{"formula": "NbS4W", "sg": "P-6m2, #187", "case": "(0001) biaxial strain, ε = -0.5%", "xc": "PBE+D3(BJ)", "remark": "without LO-TO splitting", "highest-frequency Γ mode without LO–TO splitting [cm⁻¹]": 423}
{"formula": "Cu2Pt3", "sg": "P-3m1", "xc": "EAM (force field)", "remark": "without LO-TO splitting", "highest-frequency Γ mode without LO–TO splitting [cm⁻¹]": 238}
{"formula": "AlBiS3", "sg": "R3c, #161", "case": "at a pressure of 1 GPa", "xc": "DFT-PBEsol", "remark": "without LO-TO splitting", "highest-frequency Γ mode without LO–TO splitting [cm⁻¹]": 353}
{"formula": "Cu5In3O4", "sg": "C2/m, #12", "xc": "SevenNet-0 (machine-learned potential)", "remark": "without LO-TO splitting", "highest-frequency Γ mode without LO–TO splitting [cm⁻¹]": 640}
{"formula": "Mo2Si10W3", "sg": "C2/m, #12", "xc": "PET-OMat-S (machine-learned potential)", "remark": "without LO-TO splitting", "highest-frequency Γ mode without LO–TO splitting [cm⁻¹]": 429}
{"formula": "Ga4InN4Sb", "sg": "R3m, #160", "xc": "MACE-MPA-0 (machine-learned potential)", "remark": "without LO-TO splitting", "highest-frequency Γ mode without LO–TO splitting [cm⁻¹]": 625}
{"formula": "Ge2HfO8Si", "sg": "P2, #3", "xc": "DFT-PBE", "remark": "without LO-TO splitting", "highest-frequency Γ mode without LO–TO splitting [cm⁻¹]": 801}
{"formula": "FeOCl-type BrNZr", "xc": "PBE+D3(BJ)", "remark": "without LO-TO splitting", "highest-frequency Γ mode without LO–TO splitting [cm⁻¹]": 644}
{"formula": "MoS4W", "case": "free-standing 2D crystal, uniaxial Δa/a_0 = +3.2% at fixed transverse dimensions, with a the shortest lattice vector", "xc": "Stillinger-Weber (force field)", "remark": "without LO-TO splitting", "highest-frequency Γ mode without LO–TO splitting [cm⁻¹]": 498}
{"formula": "FeAsS", "sg": "P21/c", "xc": "DFT-PBE", "remark": "doubtful; without LO-TO splitting", "highest-frequency Γ mode without LO–TO splitting [cm⁻¹]": 443}
{"formula": "O5SbTa", "sg": "Pm, #6", "case": "(001) biaxial strain, ε = -3%", "xc": "DFT-PBEsol", "remark": "without LO-TO splitting", "highest-frequency Γ mode without LO–TO splitting [cm⁻¹]": 978}
{"formula": "N4Ti7Zr", "sg": "Amm2, #38", "case": "uniaxial strain ∥ [001]: -2%", "xc": "PET-MAD-S 1.6 (machine-learned potential)", "remark": "without LO-TO splitting", "highest-frequency Γ mode without LO–TO splitting [cm⁻¹]": 678}